First-principles data

compound; space group; case; expt.; theory; remark; result
Mo3ReS6Se2; P3m1, #156; -; -; PBE+D3(BJ); doubtful; "density of states within about 0.4 eV of the Fermi level 0.269 states/eV per atom; spin polarisation near the Fermi level 13.94 %"
β-Si3N4; -; initialized in the P63 phase; C44 = 108 GPa (β, single crystal); non-SCC DFTB (tight binding); -; "elastic constant C44 87.17 GPa; energy relative to the P63/m structure 0.00 meV/atom"
WMoO6; -; sheet; -; DFT-PBE; -; "lattice constant a 3.740 Å; lattice constant b 3.776 Å; mean distance to the nearest neighbour 1.803 Å; height between the outermost atoms 6.467 Å; longest distance from W to its first shell of neighbours 1.943 Å"
Mo2CoNi; P4/mmm, #123; -; -; DFT-PBEsol; doubtful; "density 10.00 g/cm³; mean distance to the nearest neighbour 2.526 Å; lattice constant a 3.158 Å; lattice constant c 5.153 Å; mean distance from the Mo site to its 14 nearest neighbours 2.744 Å"